orthorhombic Ag₂SiS₃ (#36)
functional: GGA-PBEsol
transverse wave speed c_T in a polycrystalline solid: 1.957 km s⁻¹
θ_D from elastic constants: 240.0 K